DFT results

[r2SCAN on r2SCAN+rVV10 geometries] OH-terminated m-HfO2(-111) (terminal OH: 2.3 nm⁻², bridging OH: 2.3 nm⁻²), intact adsorbed WF6, θ = 0.76 nm⁻²: E_vac(with adsorbate) − E_vac(without adsorbate) = 0.56 eV
[r2SCAN on r2SCAN+rVV10 geometries] amorphous SiO2 with 4.1 OH groups/nm², intact adsorbed imidazole, θ = 0.69 nm⁻² (remark: one small patch, and a learned potential made the glass; the surface is metastable, as it has a lower form): E_vac(with adsorbate) − E_vac(without adsorbate) = 0.11 eV
[r2SCAN on r2SCAN+rVV10 geometries] dimerized Si(100) (2×1) with a monolayer of H, one on each dimer atom, adsorbed atomic S, θ = 0.85 nm⁻² (remark: a bond of the surface opens): E_vac(with adsorbate) − E_vac(without adsorbate) = 0.17 eV
[r2SCAN on r2SCAN+rVV10 geometries] hydroxylated α-Al2O3(0001), with 15.3 bridging OH per nm², adsorbed product of the step O-H* + (O)2Hf(NEtMe)2* → (O)3Hf(NEtMe)* + HNEtMe (earlier: Hf(NEtMe)4 binds at O-H and loses NEtMe as HNEtMe, then the grafted group loses NEtMe as HNEtMe to another O-H), coverage 0.73 per nm² (remark: the product may have lower forms): E_vac(with adsorbate) − E_vac(without adsorbate) = 0.35 eV
[r2SCAN on r2SCAN+rVV10 geometries] clean amorphous InGaZnO4, reacted CF2 (split into CF (on Ga and O) and F (on Ga and Zn)), θ = 0.86 nm⁻² (remark: one small patch, and a learned potential made the glass; other products may be lower): E_vac(with adsorbate) − E_vac(without adsorbate) = -0.29 eV